Simulation summary

At the AM05 level, Zr$_3$CrAl$_2$C$_2$ [P3m1, #156] shows a net magnetic moment μ of 0.1 Bohr magnetons per atom.
According to DFT-PBEsol, ordered In$_{0.8}$Al$_{0.2}$As$_{0.8}$Sb$_{0.2}$ [Imm2, #44] has a frequency of the lowest Γ-point optical mode (negative values denote imaginary frequencies) of 34.14 1/cm.